Simulation summary

## C1 Hf1 Ti2 [Cmmm]
DFT-PBEsol results
density of states within about 0.4 eV of the Fermi level: 0.848 states/eV per atom

## Te2 V3 [I4/mmm], substitutional P impurity at the Te site, 1 in 10
r²SCAN+D3(BJ) results
density of states within about 0.4 eV of the Fermi level: 0.710 states/eV per atom

## Br6 Cs2 Ta1 [Fm$\bar{3}$m]
DFT (LDA) results
density of states within about 0.4 eV of the Fermi level: 0.774 states/eV per atom

## Mo1 Pt2 [Cmcm]
optB86b-vdW results
density of states within about 0.4 eV of the Fermi level: 0.598 states/eV per atom